Computed values

Crystal	Symmetry	System	Method	Remark	Result
GaB2As2Sb	Imm2	+0.5% biaxial strain in the (100) plane	DFT (PBEsol)	-	calculated Eg 0.00 eV
AlAuB4	P6/mmm	at 9 GPa	HSE06 hybrid DFT	-	D(E) averaged from about 0.2 eV below to about 0.2 eV above EF 0.089 states/eV per atom
ordered Fe2Ga0.5Al2.5	P4/mmm	spins ferromagnetic	DFT (PBEsol)	-	D(E) averaged from about 0.4 eV below to about 0.4 eV above EF 0.822 states/eV per atom; spin polarization P close to the Fermi level -35.45 %; VRH shear modulus G 83.93 GPa; isotropic Young's modulus in the Voigt–Reuss–Hill (VRH) scheme 211.9 GPa; elastic stiffness c11 255.3 GPa; elastic stiffness c12 114.7 GPa
Mo6Al7	R-3m	-2% uniaxial strain along [0001]	DFT-LDA	-	D(E) averaged from about 0.4 eV below to about 0.4 eV above EF 0.560 states/eV per atom
C6H8N2	P21/c	-	HSE06+D3	-	calculated direct band gap 4.289 eV; harmonic average of the effective mass of holes over crystal directions 1.704 m0
ordered Mn3Si1.5Ge0.5	R3m	at 6 GPa	SOGGA	-	calculated Eg 0.00 eV
Cs3KRb2O6	Imm2	+2.4% biaxial strain in the (001) plane	r2SCAN meta-GGA	-	calculated direct band gap 2.205 eV
UPd4Sn	F-43m	-	DFT (PBEsol)	doubtful	softest optical mode frequency at q = 0 (negative if unstable) -75.93 cm-1